DFT results

When a C atom (bonded to 3 Si at 1.84 to 1.90 Å and 1 Sb at 2.14 Å; bonded to the added Sb; 1.4 Å into the 4H-SiC from the interface at the Si face (0001) of 4H-SiC) at a Si dangling bond (backed by three C) with Sb in place of the Si (charge 0; 0.3 Å into the 4H-SiC from the interface at the Si face (0001) of 4H-SiC) in a stack of SiO2 on the polar faces of 4H-SiC is calculated with HSE06 (remark: one small model of the interface), the ground-state IAO charge of C is -1.04 e.